According to DFT-r2SCAN, PdPt3 (I4/mmm) has a theoretical density of 18.89 g/cc, an energy relative to competing phases of -1 meV atom⁻¹, a cohesion energy of 5.29 eV atom⁻¹ and an electronic DOS g(E_F) of 1.39 per eV per atom. According to DFT-r2SCAN, Al13Ag2 (P-1, triclinic) has a theoretical density of 3.87 g/cc, an energy relative to competing phases of 38 meV atom⁻¹, a cohesion energy of 3.47 eV atom⁻¹ and an electronic DOS g(E_F) of 0.35 per eV per atom. According to r2SCAN+U, Cs2MgSiO4 (Cmc21) has a theoretical density of 4.22 g/cc and an energy relative to competing phases of 19 meV atom⁻¹. According to DFT-r2SCAN, alpha-HfSb2 has a theoretical density of 9.61 g/cc, an energy relative to competing phases of -5 meV atom⁻¹, a cohesion energy of 4.29 eV atom⁻¹ and an electronic DOS g(E_F) of 0.16 per eV per atom. Measurements on W2ZrO8 (cubic, ordered, P213) find a density of 5.0345 g/cm³ (0.3 K). According to rev-vdW-DF2, W2ZrO8 (P-3m1, trigonal) has a theoretical density of 5.36 g/cc and an energy relative to competing phases of 64 meV atom⁻¹. At the DFT-r2SCAN level, AlInCu2Se3S (P1, triclinic) shows a theoretical density of 5.04 g/cc, an energy relative to competing phases of 25 meV atom⁻¹ and a cohesion energy of 3.73 eV atom⁻¹. According to r2SCAN+U, TiMnSr3O7 (I4mm, tetragonal) has a theoretical density of 5.28 g/cc and an energy relative to competing phases of 11 meV atom⁻¹. According to DFT-r2SCAN, AlZn4Ni15 (P4/mmm, tetragonal) has a theoretical density of 8.82 g/cc, an energy relative to competing phases of 18 meV atom⁻¹, a cohesion energy of 4.13 eV atom⁻¹ and an electronic DOS g(E_F) of 0.63 per eV per atom. According to DFT-r2SCAN, BeAl2SiN4 (I-42m) has a theoretical density of 3.25 g/cc, an energy relative to competing phases of 49 meV atom⁻¹ and a cohesion energy of 5.82 eV atom⁻¹. According to r2SCAN+rVV10, Cs2AsCl5 (I4mm, tetragonal) has a theoretical density of 3.23 g/cc, an energy relative to competing phases of 36 meV atom⁻¹ and a cohesion energy of 3.06 eV atom⁻¹. According to r2SCAN+rVV10, AgNb2Te4 (C2/m) has a theoretical density of 7.60 g/cc, an energy relative to competing phases of 33 meV atom⁻¹, a cohesion energy of 4.25 eV atom⁻¹ and an electronic DOS g(E_F) of 0.55 per eV per atom. According to r2SCAN+rVV10, Al2Te2Se (Cc, monoclinic) has a theoretical density of 4.31 g/cc, an energy relative to competing phases of 19 meV atom⁻¹ and a cohesion energy of 3.71 eV atom⁻¹. Experiment gives HfS3 (P21/m) a density of 5.7 g/cm³. At the r2SCAN+D4 level, HfS3 (P21/m, monoclinic) shows a theoretical density of 5.52 g/cc and an energy relative to competing phases of -32 meV atom⁻¹. Measurements on CuTlSe2 (I-42d) find a density of 7.11 g/cm³ (chalcopyrite, L.T.). At the r2SCAN+rVV10 level, CuTlSe2 (I-42d, tetragonal) shows a theoretical density of 7.00 g/cc, an energy relative to competing phases of 10 meV atom⁻¹, a cohesion energy of 3.25 eV atom⁻¹ and an electronic DOS g(E_F) of 0.02 per eV per atom. According to r2SCAN+U, TaGaMn2O6 (R3, rhombohedral) has a theoretical density of 6.92 g/cc and an energy relative to competing phases of 43 meV atom⁻¹. According to DFT-r2SCAN, CoTiSi (Pnma, orthorhombic) has a theoretical density of 5.80 g/cc, an energy relative to competing phases of -39 meV atom⁻¹, a cohesion energy of 5.46 eV atom⁻¹ and an electronic DOS g(E_F) of 0.45 per eV per atom. According to DFT-r2SCAN, Pd5Li2Si (Cmcm, orthorhombic) has a theoretical density of 8.58 g/cc, an energy relative to competing phases of 118 meV atom⁻¹, a cohesion energy of 4.01 eV atom⁻¹ and an electronic DOS g(E_F) of 0.31 per eV per atom. At the DFT-r2SCAN level, Zr20Si16B (P1, triclinic) (NSP calculation) shows a theoretical density of 5.62 g/cc, a cohesion energy of 6.17 eV atom⁻¹ and an electronic DOS g(E_F) of 0.395 per eV per atom. According to DFT-r2SCAN, Mo4Gd2LiKO16 (C2/c, monoclinic) has a theoretical density of 5.15 g/cc, an energy relative to competing phases of -6 meV atom⁻¹ and a cohesion energy of 5.88 eV atom⁻¹. At the r2SCAN+rVV10 level, SrZnC2O6 (R-3, rhombohedral) shows a theoretical density of 3.98 g/cc, an energy relative to competing phases of 29 meV atom⁻¹ and a cohesion energy of 5.63 eV atom⁻¹. At the DFT-r2SCAN level, Pb3TlY2 (Amm2, orthorhombic) shows a theoretical density of 9.85 g/cc, an energy relative to competing phases of 23 meV atom⁻¹, a cohesion energy of 3.59 eV atom⁻¹ and an electronic DOS g(E_F) of 0.58 per eV per atom. According to DFT-HSE06, pyrochlore Sn2Sm2O7 has a theoretical density of 7.44 g/cc and an energy relative to competing phases of -101 meV atom⁻¹. At the r2SCAN+rVV10 level, Sn2Ti5C3 (R-3m, rhombohedral) shows a theoretical density of 6.17 g/cc, an energy relative to competing phases of -1 meV atom⁻¹, a cohesion energy of 6.36 eV atom⁻¹ and an electronic DOS g(E_F) of 0.33 per eV per atom. According to B3LYP, Ag8LuLa7O16 (R-3m, rhombohedral) has a theoretical density of 6.00 g/cc and an energy relative to competing phases of 13 meV atom⁻¹. According to DFT-r2SCAN, Ga6Fe6Ce (Immm, orthorhombic) has a theoretical density of 7.84 g/cc, an energy relative to competing phases of 31 meV atom⁻¹, a cohesion energy of 4.01 eV atom⁻¹ and an electronic DOS g(E_F) of 0.55 per eV per atom. According to DFT-r2SCAN, ZnCu2SiTe2S2 (C2, monoclinic) has a theoretical density of 5.08 g/cc, an energy relative to competing phases of 77 meV atom⁻¹ and a cohesion energy of 3.43 eV atom⁻¹. At the DFT-r2SCAN level, VZrN (P4/nmm, tetragonal) shows a theoretical density of 6.78 g/cc, an energy relative to competing phases of -54 meV atom⁻¹, a cohesion energy of 6.41 eV atom⁻¹ and an electronic DOS g(E_F) of 0.35 per eV per atom. According to r2SCAN+rVV10, scheelite-type ZnSrF4 has a theoretical density of 4.49 g/cc, an energy relative to competing phases of 22 meV atom⁻¹ and a cohesion energy of 4.63 eV atom⁻¹. At the DFT-r2SCAN level, ScTaN2 (R-3m) (no spin) shows a theoretical density of 9.74 g/cc, a cohesion energy of 7.11 eV atom⁻¹ and an electronic DOS g(E_F) of 0.309 per eV per atom. According to r2SCAN+rVV10, AlTeBr (Pnnm, orthorhombic) has a theoretical density of 4.09 g/cc, an energy relative to competing phases of -24 meV atom⁻¹ and a cohesion energy of 3.45 eV atom⁻¹. Experiment gives ZrC (Fm-3m) a density of 6.63 g/cm³ (298 K) and a cohesive energy of 7.875 eV per atom (NaCl type). According to r2SCAN+rVV10, rock-salt ZrC (Fm-3m, cubic) has a theoretical density of 6.59 g/cc, a cohesion energy of 7.88 eV atom⁻¹ and an electronic DOS g(E_F) of 0.129 per eV per atom. According to DFT-r2SCAN, Sn2Ni4Li3 (P-3m1, trigonal) has a theoretical density of 6.88 g/cc, an energy relative to competing phases of 69 meV atom⁻¹, a cohesion energy of 3.51 eV atom⁻¹ and an electronic DOS g(E_F) of 0.54 per eV per atom.